Relaxed structures from a DFT study of interstitial H near the interface of nitrided SiO2 on Si(110)

They can include metastable forms and reference structures, such as a clean host or a free molecule. Learned potentials proposed many of the starting structures, and made any amorphous part.

A periodic cell (H5N8O68Si155, charge -1), relaxed in r2SCAN:
236
Lattice="10.8886 0 0 0 11.5491 0 -0.726 -0.4287 31.4864" pbc="T T T"
Si 1.329 7.773 0.526
Si 2.546 5.646 0.676
Si 7.754 1.774 0.861
Si 7.966 5.516 0.935
Si 6.676 7.494 0.914
Si 2.814 9.534 0.875
Si 6.543 11.341 0.917
Si 7.965 9.454 1.015
Si 1.253 11.349 0.968
Si 2.358 1.889 1.067
Si 1.088 3.861 1.082
Si 6.508 3.701 1.152
Si 10.786 7.616 2.589
Si 9.328 1.778 2.689
Si 3.835 5.713 2.72
Si 9.355 5.716 2.811
Si 5.306 7.54 2.838
Si 3.796 1.771 2.937
Si 10.611 3.752 2.921
Si 3.965 9.475 2.887
Si 9.362 9.495 2.886
Si 5.226 11.427 2.862
Si 10.737 11.415 2.866
Si 5.107 3.737 2.967
Si 1.141 7.589 4.636
Si 7.984 1.805 4.663
Si 2.494 5.672 4.666
Si 7.982 5.682 4.743
Si 2.52 9.489 4.745
Si 6.63 11.436 4.747
Si 1.153 3.727 4.781
Si 6.617 3.743 4.764
Si 6.618 7.578 4.778
Si 7.981 9.497 4.789
Si 1.158 11.418 4.81
Si 2.496 1.793 4.859
Si 9.324 1.808 6.627
Si 3.877 5.655 6.597
Si 10.686 7.585 6.605
Si 3.903 1.807 6.731
Si 5.262 3.739 6.685
Si 10.687 3.733 6.691
Si 9.331 5.658 6.673
Si 5.24 7.578 6.677
Si 3.884 9.503 6.671
Si 9.321 9.501 6.713
Si 5.258 11.425 6.68
Si 10.676 11.423 6.708
Si 2.524 5.655 8.525
Si 1.161 7.58 8.542
Si 2.532 1.805 8.642
Si 7.968 1.803 8.569
Si 1.168 3.728 8.597
Si 6.613 3.735 8.604
Si 7.975 5.66 8.607
Si 6.601 7.576 8.606
Si 2.523 9.505 8.592
Si 7.963 9.499 8.632
Si 1.166 11.43 8.616
Si 6.605 11.425 8.619
Si 3.875 5.657 10.45
Si -0.188 -0.125 10.536
Si 9.341 1.796 10.495
Si -0.189 3.725 10.514
Si 5.243 3.734 10.512
Si 9.34 5.658 10.534
Si -0.184 7.584 10.494
Si 5.236 7.581 10.519
Si 3.875 9.503 10.525
Si 9.334 9.502 10.55
Si 5.239 -0.124 10.552
Si 3.888 1.805 10.565
Si 7.965 1.783 12.409
Si 1.167 3.721 12.435
Si 6.624 3.714 12.412
Si 2.525 5.659 12.365
Si 1.161 7.585 12.431
Si 6.603 7.588 12.439
Si 1.168 -0.12 12.466
Si 6.6 -0.126 12.485
Si 2.538 1.793 12.499
Si 7.962 5.662 12.455
Si 2.534 9.507 12.463
Si 7.967 9.506 12.477
Si 3.95 5.629 14.216
Si -0.279 3.711 14.292
Si 5.259 3.696 14.311
Si -0.211 -0.121 14.375
Si 3.897 1.773 14.443
Si 9.28 1.776 14.356
Si 9.317 5.67 14.386
Si -0.204 7.599 14.364
Si 5.269 7.59 14.372
Si 3.92 9.525 14.384
Si 9.327 9.516 14.406
Si 5.303 -0.13 14.477
Si 2.505 5.574 16.002
Si 1.12 3.708 16.132
Si 1.291 7.557 16.186
Si 1.096 -0.164 16.33
Si 2.424 1.788 16.31
Si 7.936 1.817 16.305
Si 6.554 3.719 16.251
Si 7.931 5.638 16.309
Si 6.691 7.623 16.27
Si 2.556 9.524 16.292
Si 8.085 9.51 16.422
Si 6.627 -0.159 16.488
Si 3.666 5.885 17.986
H 2.546 7.028 18.049
Si 5.216 7.592 18.048
Si -0.122 3.782 18.096
Si 5.102 3.914 18.081
Si 9.461 5.71 18.086
Si 0.073 7.482 18.142
Si 3.755 1.868 18.23
Si 9.344 1.883 18.186
Si -0.255 -0.074 18.306
Si 5.067 -0.039 18.34
Si 3.816 9.426 18.298
Si 9.518 9.351 18.372
O 0.966 3.977 19.343
O 6.227 4.135 19.325
H 8.48 1.956 19.401
O 5.902 7.409 19.535
O 0.718 0.236 19.601
O 3.301 5.54 19.568
O 2.81 9.003 19.567
O 9.08 5.948 19.703
O 8.647 9.01 19.746
N 0.684 7.093 19.788
O 5.628 0.446 19.875
N 3.151 1.457 19.894
Si 1.659 1.056 20.619
Si 1.878 8.081 20.559
Si 10.298 6.345 20.74
Si 4.604 1.32 20.831
Si 5.979 4.072 20.926
Si 1.052 3.909 20.971
Si 5.908 7.127 21.119
O 4.949 2.865 21.158
Si 3.455 5.63 21.151
O 0.877 2.329 21.294
Si 8.553 8.454 21.273
O 1.093 9.216 21.432
N 5.202 5.551 21.483
O 7.432 7.325 21.544
O 2.467 4.417 21.622
N -0.242 4.881 21.605
O 7.344 3.558 21.67
N 2.843 7.163 21.72
O 9.842 7.569 21.716
O 2.015 0.107 21.869
O 5.166 8.316 21.951
O 8.308 9.77 22.164
O 4.652 0.657 22.305
O 8.244 0.91 22.317
Si 1.714 10.229 22.515
Si 7.799 2.431 22.767
Si 3.807 8.14 22.806
O 3.079 9.557 23.077
Si 8.043 11.029 23.113
Si 9.989 4.509 23.158
O 9.159 3.105 23.366
Si 5.507 0.76 23.67
O 6.474 2.109 23.714
O 8.968 5.663 23.653
O 0.675 10.46 23.701
O 6.533 11.048 23.72
O 0.452 4.467 24.07
O 4.202 7.578 24.285
O 9.048 10.864 24.365
O 6.738 6.864 24.522
O 4.421 0.674 24.886
Si -0.342 10.636 24.905
Si 8.149 6.18 24.95
Si 5.32 6.98 25.291
Si 0.913 5.193 25.424
O 0.785 6.829 25.386
O 4.824 5.513 25.702
O 9.04 7.326 25.662
O 0.036 0.418 25.754
O 2.381 4.642 25.84
H 7.87 5.068 25.869
O -0.201 9.321 25.853
Si -0.37 7.735 26.138
Si 4.134 -0.077 26.289
O 4.945 10.095 26.29
O -0.245 4.777 26.484
Si 3.821 4.678 26.615
O 5.546 7.723 26.73
O 2.602 11.075 26.706
O 4.627 3.278 26.825
Si -0.447 0.808 27.243
O 8.954 0.167 27.395
Si 5.608 9.174 27.427
O 4.733 0.799 27.503
O -0.461 2.39 27.494
O 7.127 9.687 27.645
O -0.271 7.455 27.732
Si -0.198 3.939 27.844
Si 4.842 2.286 28.089
O 3.573 5.312 28.092
Si 1.887 10.741 28.138
O 0.603 0.15 28.298
O 1.486 9.195 28.397
Si 8.194 10.662 28.354
O 1.258 4.159 28.491
O 9.592 4.545 28.865
O 4.794 9.218 28.858
O 6.204 2.283 28.966
Si 0.694 7.878 28.952
O 9.337 9.723 29.005
O 3.637 2.69 29.071
Si 2.316 5.214 29.119
O 1.765 6.715 29.238
O 2.951 11.056 29.336
O 7.438 -0.014 29.485
O 8.602 2.383 29.786
Si 7.254 1.524 29.974
Si 3.987 10.006 30.04
Si 9.126 3.84 30.241
H 2.724 0.977 30.519
N -0.111 8.021 30.484
Si 9.668 9.338 30.535
Si 3.44 3.102 30.622
N 2.65 4.646 30.703
O 8.063 4.791 31.001
O 3.112 9.056 31.032
O 4.969 10.883 30.972
N 2.642 1.73 31.196
O -0.497 3.53 31.171
H 5.078 7.098 31.191
O 8.274 8.935 31.224
O -0.566 10.659 31.228
O 4.893 3.359 31.263

A periodic cell (H5N8O68Si155, charge -1), relaxed in r2SCAN:
236
Lattice="10.8886 0 0 0 11.5491 0 -0.726 -0.4287 31.4864" pbc="T T T"
Si 1.319 7.773 0.521
Si 2.537 5.647 0.676
Si 7.745 1.778 0.861
Si 7.953 5.52 0.929
Si 6.663 7.498 0.911
Si 2.801 9.536 0.871
Si 6.533 11.344 0.913
Si 7.954 9.456 1.01
Si 1.239 11.35 0.963
Si 2.342 1.891 1.063
Si 6.496 3.703 1.149
Si 1.076 3.865 1.078
Si 10.774 7.619 2.58
Si 9.317 1.783 2.688
Si 3.823 5.717 2.723
Si 9.342 5.72 2.804
Si 5.294 7.545 2.835
Si 3.782 1.776 2.933
Si 10.599 3.758 2.918
Si 3.952 9.481 2.883
Si 9.35 9.498 2.881
Si 5.213 11.432 2.857
Si 10.724 11.418 2.861
Si 5.095 3.741 2.964
Si 1.129 7.595 4.625
Si 7.971 1.812 4.661
Si 2.482 5.678 4.67
Si 7.969 5.688 4.737
Si 2.507 9.495 4.739
Si 6.617 11.443 4.742
Si 1.141 3.734 4.778
Si 6.604 3.749 4.761
Si 6.605 7.584 4.774
Si 7.968 9.504 4.784
Si 1.145 11.424 4.805
Si 2.483 1.799 4.856
Si 9.312 1.818 6.624
Si 3.864 5.664 6.607
Si 10.672 7.593 6.589
Si 3.889 1.815 6.727
Si 5.248 3.747 6.683
Si 10.675 3.743 6.688
Si 9.317 5.666 6.667
Si 5.227 7.587 6.674
Si 3.872 9.513 6.663
Si 9.307 9.509 6.707
Si 5.246 11.434 6.674
Si 10.662 11.431 6.703
Si 2.513 5.667 8.543
Si 1.149 7.59 8.519
Si 1.151 -0.108 8.611
Si 6.593 -0.113 8.613
Si 2.517 1.816 8.638
Si 7.955 1.815 8.566
Si 1.155 3.74 8.595
Si 6.598 3.745 8.6
Si 7.961 5.669 8.601
Si 6.587 7.585 8.602
Si 2.509 9.517 8.582
Si 7.949 9.509 8.628
Si -0.205 -0.112 10.531
Si 5.226 -0.108 10.544
Si 9.326 1.812 10.493
Si -0.2 3.739 10.512
Si 5.229 3.746 10.51
Si 3.86 5.667 10.48
Si 9.325 5.668 10.527
Si -0.199 7.592 10.461
Si 5.222 7.592 10.516
Si 3.864 9.517 10.512
Si 9.32 9.513 10.545
Si 3.872 1.818 10.561
Si 7.952 1.809 12.407
Si 1.158 3.735 12.431
Si 6.603 3.736 12.413
Si 2.518 5.669 12.411
Si 1.152 7.593 12.383
Si 6.587 7.602 12.435
Si 2.521 9.519 12.447
Si 1.156 -0.11 12.457
Si 6.589 -0.101 12.474
Si 2.526 1.804 12.498
Si 7.947 5.677 12.451
Si 7.946 9.526 12.47
Si 9.281 1.791 14.346
Si -0.275 3.732 14.293
Si 5.224 3.723 14.307
Si 3.893 5.656 14.325
Si -0.243 7.632 14.269
Si -0.223 -0.106 14.364
Si 3.888 1.786 14.444
Si 9.305 5.683 14.382
Si 5.249 7.597 14.363
Si 3.92 9.545 14.355
Si 9.299 9.539 14.398
Si 5.303 -0.12 14.47
Si 1.233 7.701 16.052
Si 6.591 3.695 16.197
Si 1.09 3.777 16.162
Si 2.431 5.701 16.183
Si 6.688 7.642 16.242
Si 2.533 9.613 16.235
Si 1.073 -0.096 16.328
Si 7.944 1.779 16.297
Si 2.401 1.853 16.301
Si 7.915 5.648 16.313
Si 6.64 -0.202 16.477
Si 8.138 9.484 16.463
H 1.309 5.976 17.885
Si 3.902 5.656 17.956
Si 5.205 7.573 18.015
Si -0.197 3.716 18.099
Si 5.214 3.734 18.073
Si 9.416 5.651 18.106
Si 0.254 7.177 18.102
Si 3.74 1.794 18.221
Si 9.325 1.796 18.195
Si 3.754 9.378 18.246
Si -0.258 -0.148 18.317
Si 5.07 -0.104 18.327
Si 9.645 9.193 18.393
O 0.917 3.899 19.325
O 6.307 4.027 19.316
H 8.437 1.869 19.393
O 3.23 5.819 19.456
O 5.899 7.491 19.507
O 2.734 8.893 19.473
O 0.713 0.226 19.609
O 9.058 5.945 19.721
O 8.714 8.962 19.762
O 5.617 0.403 19.86
N 3.153 1.429 19.888
N 0.654 7.071 19.87
Si 1.658 1.041 20.624
Si 1.842 8.062 20.58
Si 4.608 1.288 20.823
Si 10.273 6.327 20.774
Si 1.03 3.888 20.944
Si 5.99 4.042 20.912
O 4.954 2.837 21.137
Si 3.439 5.678 21.052
Si 5.907 7.134 21.075
O 0.903 2.315 21.324
Si 8.559 8.426 21.284
N 5.186 5.543 21.36
O 1.106 9.231 21.444
O 2.487 4.427 21.464
O 7.425 7.296 21.521
N -0.257 4.843 21.612
O 7.332 3.56 21.709
N 2.842 7.165 21.728
O 9.82 7.53 21.784
O 2.041 0.102 21.874
O 5.17 8.296 21.946
O 8.274 9.744 22.162
O 4.671 0.636 22.3
O 8.218 0.89 22.312
Si 1.737 10.231 22.531
Si 7.792 2.41 22.783
Si 3.815 8.127 22.809
O 3.101 9.551 23.084
Si 8.033 11.007 23.11
Si 9.991 4.468 23.169
O 9.164 3.062 23.38
Si 5.506 0.741 23.678
O 6.468 2.091 23.732
O 8.965 5.613 23.676
O 0.708 10.469 23.722
O 6.533 11.029 23.742
O 0.463 4.441 24.07
O 4.213 7.564 24.285
O 9.061 10.848 24.344
O 6.742 6.84 24.522
O 4.406 0.66 24.881
Si -0.336 10.633 24.905
Si 8.152 6.159 24.963
Si 5.328 6.968 25.295
Si 0.914 5.183 25.421
O 0.786 6.819 25.377
O 4.826 5.505 25.711
O 9.044 7.319 25.652
O 0.022 0.417 25.758
O 2.381 4.636 25.843
O -0.2 9.314 25.849
H 7.869 5.067 25.904
Si -0.367 7.727 26.13
Si 4.119 -0.086 26.288
O 4.92 10.081 26.29
O -0.25 4.772 26.478
Si 3.819 4.671 26.62
O 5.555 7.717 26.731
O 2.585 11.079 26.705
O 4.621 3.269 26.826
Si -0.459 0.81 27.246
O 8.941 0.171 27.396
Si 5.598 9.17 27.427
O 4.727 0.79 27.498
O -0.468 2.39 27.496
O 7.112 9.698 27.641
O -0.268 7.447 27.725
Si -0.206 3.941 27.843
Si 4.833 2.276 28.09
O 3.57 5.306 28.096
Si 1.875 10.742 28.138
O 0.59 0.15 28.302
O 1.476 9.196 28.395
Si 8.183 10.664 28.354
O 1.248 4.164 28.491
O 9.58 4.548 28.858
Si 0.689 7.876 28.948
O 4.785 9.212 28.858
O 6.194 2.274 28.967
O 9.325 9.718 28.997
O 3.626 2.682 29.069
Si 2.31 5.215 29.121
O 1.765 6.719 29.238
O 2.944 11.056 29.332
O 7.436 -0.016 29.493
O 8.592 2.387 29.784
Si 7.247 1.523 29.977
Si 3.978 10.005 30.038
Si 9.113 3.846 30.236
H 2.71 0.974 30.517
N -0.121 8.018 30.477
Si 9.658 9.335 30.528
Si 3.429 3.098 30.619
N 2.642 4.644 30.703
O 8.048 4.796 30.994
O 3.102 9.058 31.03
O 4.961 10.885 30.967
N 2.627 1.729 31.192
O -0.51 3.54 31.167
H 5.064 7.104 31.188
O 8.264 8.933 31.218
O -0.578 10.656 31.221
O 4.883 3.352 31.258

A periodic cell (H5N8O68Si155, charge -1), relaxed in r2SCAN:
236
Lattice="10.8886 0 0 0 11.5491 0 -0.726 -0.4287 31.4864" pbc="T T T"
Si 1.334 7.77 0.55
Si 2.549 5.643 0.689
Si 7.756 1.766 0.861
Si 7.972 5.509 0.936
Si 6.681 7.487 0.915
Si 2.821 9.529 0.884
Si 6.546 11.333 0.923
Si 7.966 9.448 1.024
Si 1.259 11.345 0.972
Si 2.364 1.884 1.063
Si 1.093 3.856 1.083
Si 6.514 3.695 1.158
Si 10.791 7.613 2.602
Si 9.332 1.775 2.688
Si 3.84 5.711 2.731
Si 9.362 5.713 2.81
Si 5.311 7.538 2.838
Si 3.802 1.771 2.932
Si 10.615 3.749 2.921
Si 3.972 9.475 2.893
Si 9.368 9.493 2.891
Si 5.23 11.427 2.866
Si 10.742 11.413 2.868
Si 5.113 3.736 2.972
Si 1.148 7.59 4.645
Si 7.99 1.808 4.663
Si 2.499 5.673 4.678
Si 7.988 5.683 4.74
Si 2.524 9.491 4.745
Si 6.638 11.438 4.746
Si 2.5 1.794 4.85
Si 1.159 3.728 4.779
Si 6.624 3.745 4.766
Si 6.624 7.579 4.776
Si 7.987 9.498 4.792
Si 1.163 11.42 4.81
Si 9.331 1.815 6.626
Si 3.883 5.66 6.613
Si 10.693 7.589 6.613
Si 3.91 1.812 6.713
Si 5.268 3.744 6.685
Si 10.694 3.739 6.689
Si 9.338 5.663 6.669
Si 5.245 7.584 6.673
Si 3.89 9.51 6.666
Si 9.327 9.505 6.714
Si 5.265 11.43 6.674
Si 10.68 11.428 6.707
Si 2.533 5.663 8.55
Si 1.172 7.588 8.55
Si 1.17 -0.109 8.613
Si 6.613 -0.116 8.61
Si 2.539 1.811 8.617
Si 7.973 1.813 8.564
Si 1.176 3.736 8.594
Si 6.619 3.745 8.601
Si 7.98 5.67 8.598
Si 6.606 7.584 8.597
Si 2.529 9.516 8.586
Si 7.969 9.506 8.63
Si -0.189 -0.111 10.532
Si 5.253 -0.112 10.543
Si 3.896 1.815 10.529
Si 9.341 1.813 10.491
Si -0.185 3.739 10.506
Si 5.252 3.745 10.509
Si 3.884 5.667 10.482
Si 9.345 5.67 10.521
Si -0.178 7.593 10.498
Si 5.243 7.593 10.509
Si 3.885 9.517 10.511
Si 9.343 9.511 10.545
Si 2.542 1.807 12.444
Si 7.973 1.807 12.41
Si 1.169 3.734 12.425
Si 6.626 3.74 12.412
Si 2.527 5.67 12.406
Si 7.972 5.681 12.442
Si 1.169 7.602 12.439
Si 6.611 7.603 12.422
Si 2.535 9.528 12.438
Si 1.169 -0.105 12.456
Si 6.625 -0.116 12.47
Si 7.987 9.515 12.476
Si 3.912 1.771 14.349
Si 9.307 1.791 14.344
Si -0.253 3.735 14.299
Si 5.247 3.716 14.304
Si 3.931 5.663 14.294
Si 5.256 7.621 14.338
Si 3.919 9.556 14.346
Si -0.193 -0.104 14.379
Si 5.317 -0.114 14.438
Si 9.328 5.686 14.375
Si -0.195 7.613 14.377
Si 9.335 9.539 14.421
Si 1.158 3.698 16.135
Si 2.499 5.619 16.137
Si 2.53 1.806 16.228
Si 6.614 3.717 16.196
Si 1.295 7.62 16.205
Si 6.672 7.672 16.218
Si 1.126 -0.095 16.329
Si 7.953 1.799 16.278
Si 7.902 5.687 16.265
Si 2.564 9.582 16.254
Si 8.052 9.567 16.414
Si 6.563 -0.12 16.49
Si 3.95 5.649 17.935
Si -0.188 3.813 18.026
Si 9.42 5.747 18.031
Si 5.198 7.597 17.993
Si 5.235 3.71 18.058
Si 0.006 7.536 18.128
Si 9.333 1.891 18.176
Si 3.81 9.443 18.25
Si -0.231 -0.038 18.327
Si 4.973 0.032 18.357
Si 3.544 1.988 18.36
Si 9.481 9.414 18.361
H 2.532 3.071 18.64
O 6.314 3.996 19.321
O 0.761 4.163 19.332
H 8.462 1.969 19.384
O 3.206 5.844 19.4
O 2.744 8.949 19.44
O 5.931 7.456 19.462
O 0.683 0.227 19.67
O 9.073 5.947 19.664
O 8.622 9.056 19.738
N 0.645 7.136 19.752
O 5.655 0.438 19.866
N 3.157 1.236 20.042
Si 1.848 8.109 20.518
Si 1.624 1.031 20.717
Si 10.274 6.366 20.713
Si 4.627 1.24 20.878
Si 0.994 3.962 20.915
Si 5.965 4.016 20.906
Si 3.428 5.696 20.997
Si 5.915 7.116 21.033
O 0.856 2.386 21.229
O 4.933 2.815 21.16
N 5.168 5.538 21.319
Si 8.525 8.471 21.253
O 2.471 4.454 21.418
O 1.106 9.264 21.398
O 7.431 7.301 21.49
N -0.254 4.935 21.626
O 7.31 3.57 21.721
N 2.826 7.188 21.665
O 9.826 7.6 21.684
O 5.173 8.284 21.89
O 1.795 0.169 22.074
O 8.242 9.765 22.164
O 8.23 0.917 22.343
O 4.719 0.6 22.357
Si 1.695 10.204 22.564
Si 3.814 8.141 22.748
Si 7.796 2.441 22.801
O 3.131 9.584 22.99
Si 8.049 11.027 23.13
Si 9.989 4.536 23.168
O 9.165 3.126 23.371
Si 5.538 0.755 23.734
O 8.971 5.687 23.677
O 6.487 2.116 23.77
O 0.74 10.193 23.842
O 6.577 11.055 23.821
O 0.461 4.483 24.068
O 4.199 7.584 24.235
O 9.111 10.842 24.325
O 6.722 6.854 24.512
O 4.424 0.686 24.924
Si 8.115 6.149 24.969
Si -0.331 10.559 24.955
Si 5.298 6.987 25.266
Si 0.897 5.194 25.438
O 0.743 6.829 25.428
O 4.79 5.526 25.686
O 0.061 0.365 25.765
H 7.805 5.004 25.834
O 8.987 7.26 25.754
O 2.364 4.644 25.858
O -0.314 9.293 25.975
Si -0.425 7.695 26.21
Si 4.132 -0.075 26.318
O 4.959 10.109 26.309
O -0.264 4.745 26.48
Si 3.811 4.686 26.62
O 5.525 7.726 26.708
O 2.605 11.054 26.727
O 4.631 3.293 26.831
Si -0.435 0.781 27.245
O 8.96 0.151 27.391
Si 5.612 9.164 27.43
O 4.718 0.807 27.532
O -0.438 2.364 27.492
O 7.137 9.659 27.651
Si -0.198 3.917 27.845
O -0.287 7.396 27.797
Si 4.846 2.301 28.097
O 3.568 5.32 28.098
Si 1.884 10.717 28.155
O 0.603 0.13 28.316
O 1.475 9.172 28.405
Si 8.199 10.646 28.353
O 1.251 4.167 28.498
O 9.581 4.516 28.859
O 4.799 9.201 28.863
O 6.213 2.292 28.969
Si 0.694 7.86 28.986
O 9.341 9.716 29.016
O 3.641 2.708 29.076
Si 2.317 5.21 29.133
O 1.778 6.713 29.279
O 2.95 11.031 29.352
O 7.43 -0.022 29.472
O 8.614 2.358 29.801
Si 7.254 1.513 29.972
Si 3.994 9.987 30.049
Si 9.127 3.822 30.243
H 2.732 0.97 30.516
N -0.11 8.019 30.514
Si 9.669 9.335 30.548
Si 3.444 3.1 30.631
N 2.651 4.64 30.716
O 8.063 4.775 31.001
O 3.123 9.037 31.043
O 4.976 10.869 30.976
N 2.647 1.723 31.192
O -0.489 3.531 31.17
H 5.086 7.094 31.19
O 8.272 8.936 31.23
O -0.566 10.658 31.237
O 4.897 3.354 31.271

A periodic cell (H5N8O68Si155, net moment 1 μB), relaxed in r2SCAN:
236
Lattice="10.8886 0 0 0 11.5491 0 -0.726 -0.4287 31.4864" pbc="T T T"
Si 1.334 7.773 0.537
Si 2.546 5.644 0.682
Si 7.758 1.773 0.859
Si 7.967 5.516 0.935
Si 6.677 7.493 0.914
Si 2.819 9.535 0.874
Si 6.547 11.341 0.916
Si 7.964 9.453 1.018
Si 1.256 11.349 0.967
Si 2.361 1.888 1.063
Si 1.09 3.858 1.081
Si 6.512 3.699 1.152
Si 10.789 7.615 2.595
Si 9.332 1.778 2.686
Si 3.837 5.712 2.728
Si 9.359 5.715 2.809
Si 5.308 7.54 2.837
Si 3.8 1.772 2.934
Si 10.614 3.752 2.922
Si 3.97 9.477 2.886
Si 9.366 9.495 2.887
Si 5.229 11.428 2.861
Si 10.739 11.415 2.865
Si 5.11 3.738 2.968
Si 1.146 7.59 4.641
Si 7.988 1.807 4.661
Si 2.497 5.672 4.676
Si 7.986 5.683 4.74
Si 2.523 9.491 4.74
Si 6.636 11.438 4.743
Si 1.158 3.728 4.78
Si 6.622 3.744 4.763
Si 6.622 7.578 4.775
Si 7.985 9.498 4.789
Si 1.162 11.419 4.807
Si 2.499 1.794 4.854
Si 9.33 1.812 6.623
Si 3.881 5.657 6.611
Si 10.691 7.586 6.61
Si 3.908 1.809 6.721
Si 5.265 3.741 6.683
Si 10.693 3.735 6.69
Si 9.337 5.66 6.669
Si 5.243 7.581 6.672
Si 3.889 9.506 6.663
Si 9.326 9.502 6.711
Si 5.263 11.427 6.672
Si 10.679 11.425 6.704
Si 2.531 5.658 8.548
Si 1.169 7.582 8.547
Si 1.17 -0.114 8.61
Si 2.538 1.807 8.631
Si 7.971 1.808 8.561
Si 1.176 3.731 8.595
Si 6.617 3.739 8.599
Si 7.979 5.664 8.598
Si 6.606 7.578 8.595
Si 2.527 9.51 8.583
Si 7.967 9.501 8.628
Si 6.613 11.428 8.607
Si -0.19 -0.117 10.528
Si 5.252 -0.121 10.54
Si 3.897 1.808 10.549
Si 9.34 1.806 10.487
Si -0.186 3.732 10.507
Si 5.251 3.738 10.509
Si 3.884 5.66 10.481
Si 9.343 5.661 10.523
Si -0.181 7.585 10.496
Si 5.244 7.585 10.508
Si 3.886 9.508 10.508
Si 9.342 9.504 10.543
Si 1.172 -0.114 12.448
Si 7.972 1.798 12.406
Si 1.169 3.728 12.427
Si 6.623 3.728 12.414
Si 2.527 5.662 12.405
Si 7.972 5.668 12.446
Si 1.167 7.591 12.437
Si 6.612 7.592 12.423
Si 2.533 9.517 12.434
Si 6.625 -0.126 12.464
Si 2.539 1.8 12.471
Si 7.988 9.504 12.476
Si 9.312 1.781 14.335
Si -0.246 3.723 14.303
Si 5.245 3.71 14.31
Si 3.929 5.655 14.295
Si 5.256 7.611 14.338
Si 3.914 9.542 14.343
Si -0.192 -0.114 14.365
Si 5.31 -0.126 14.428
Si 3.91 1.766 14.394
Si 9.329 5.676 14.38
Si -0.192 7.598 14.379
Si 9.34 9.528 14.417
Si 2.51 5.594 16.145
Si 1.151 3.681 16.155
Si 6.635 3.707 16.182
Si 1.286 7.586 16.217
Si 6.673 7.668 16.217
Si 2.545 9.555 16.242
Si 1.096 -0.139 16.334
Si 2.497 1.756 16.274
Si 7.974 1.794 16.275
Si 7.91 5.685 16.275
Si 6.595 -0.13 16.447
Si 8.07 9.544 16.419
Si 3.956 5.665 17.947
Si -0.204 3.8 18.045
Si 5.22 7.613 18.006
Si 5.325 3.77 18.081
Si 9.409 5.737 18.053
Si 0.006 7.515 18.146
Si 9.324 1.875 18.19
Si 3.767 9.422 18.242
Si -0.248 -0.059 18.325
Si 5.046 -0.06 18.314
Si 3.493 2.191 18.382
Si 9.481 9.393 18.378
H 2.598 3.352 18.625
O 0.752 4.127 19.35
O 6.387 4.058 19.337
H 8.444 1.945 19.392
O 3.214 5.839 19.41
O 2.736 8.934 19.447
O 5.926 7.49 19.484
O 0.709 0.222 19.636
O 9.065 5.932 19.685
O 8.619 9.039 19.749
O 5.657 0.493 19.776
N 0.643 7.114 19.768
N 3.171 1.31 19.93
Si 1.837 8.095 20.535
Si 1.65 1.034 20.665
Si 10.269 6.346 20.735
Si 4.638 1.288 20.813
Si 0.992 3.951 20.938
Si 5.995 4.057 20.92
Si 3.428 5.697 21.012
O 4.94 2.856 21.087
Si 5.905 7.147 21.059
O 0.889 2.364 21.232
N 5.172 5.56 21.329
Si 8.534 8.471 21.275
O 2.475 4.447 21.42
O 1.098 9.263 21.394
O 7.42 7.322 21.516
N -0.26 4.913 21.643
O 7.311 3.575 21.745
N 2.818 7.182 21.679
O 9.826 7.585 21.698
O 5.145 8.31 21.901
O 1.947 0.144 21.967
O 8.282 9.777 22.171
O 4.726 0.627 22.276
O 8.234 0.918 22.354
Si 1.696 10.223 22.543
Si 7.793 2.436 22.823
Si 3.797 8.136 22.779
O 3.084 9.559 23.046
Si 8.041 11.028 23.143
Si 9.986 4.527 23.198
O 9.159 3.118 23.396
Si 5.51 0.745 23.691
O 8.967 5.68 23.687
O 0.666 10.358 23.744
O 6.461 2.104 23.755
O 6.538 11.038 23.76
O 0.466 4.476 24.079
O 4.202 7.568 24.246
O 9.056 10.85 24.377
O 6.732 6.87 24.515
O 4.385 0.657 24.863
Si -0.346 10.612 24.943
Si 8.133 6.186 24.982
Si 5.311 6.987 25.281
Si 0.911 5.202 25.443
O 0.766 6.837 25.402
O 4.813 5.523 25.692
O 9.019 7.325 25.706
O 0.044 0.411 25.756
O 2.379 4.655 25.853
H 7.837 5.069 25.886
O -0.231 9.318 25.916
Si -0.387 7.727 26.178
Si 4.118 -0.08 26.285
O 4.951 10.107 26.285
O -0.255 4.772 26.485
Si 3.822 4.69 26.624
O 5.533 7.735 26.714
O 2.593 11.056 26.704
O 4.633 3.293 26.826
Si -0.44 0.808 27.248
O 8.961 0.164 27.394
Si 5.61 9.182 27.422
O 4.714 0.813 27.483
O -0.449 2.389 27.495
O 7.133 9.686 27.636
O -0.269 7.428 27.765
Si -0.195 3.939 27.851
Si 4.839 2.293 28.086
O 3.579 5.324 28.1
Si 1.885 10.733 28.145
O 0.607 0.15 28.304
O 1.48 9.19 28.407
Si 8.199 10.658 28.353
O 1.261 4.174 28.491
O 9.593 4.543 28.869
O 4.799 9.221 28.853
O 6.201 2.273 28.961
Si 0.699 7.873 28.974
O 9.338 9.717 29.007
O 3.635 2.698 29.069
Si 2.323 5.22 29.13
O 1.779 6.722 29.265
O 2.957 11.053 29.333
O 7.439 -0.018 29.482
O 8.6 2.382 29.782
Si 7.253 1.52 29.969
Si 3.993 10.005 30.039
Si 9.124 3.837 30.243
H 2.725 0.974 30.515
N -0.111 8.021 30.501
Si 9.668 9.338 30.54
Si 3.443 3.1 30.623
N 2.654 4.643 30.711
O 8.063 4.79 31.004
O 3.117 9.056 31.032
O 4.975 10.882 30.972
N 2.645 1.727 31.194
O -0.5 3.523 31.174
H 5.076 7.099 31.192
O 8.274 8.937 31.228
O -0.566 10.66 31.23
O 4.897 3.353 31.262
